DFT results

Task: estimate the EAM (force field) result for Al₃Ag₂ [P3̄m1].
Answer: mean atomic volume 19.3 Å3/atom

Q: What does r2SCAN give for ZrSi₄C₂Ge₃ [R3m]?
A: The density of states within about 0.2 eV of the Fermi energy is 0.388 states/eV per atom.

Task: estimate the PET-OMat-S (machine-learned potential) result for FeMnC₂O₆ [R3̄].
Answer: shear modulus (VRH average) 47.21 GPa, aggregate Young's modulus Y (VRH) 122.5 GPa, C11 201.6 GPa, C12 77.85 GPa, C13 61.23 GPa and C33 128.9 GPa

Q: What does bond-order (force field) give for Cd₂SeTe [P3m1]?
A: The shear modulus (VRH average) is 17.90 GPa, the aggregate Young's modulus Y (VRH) is 47.21 GPa and the energy per atom referenced to the R3m structure is 0.24 meV/atom.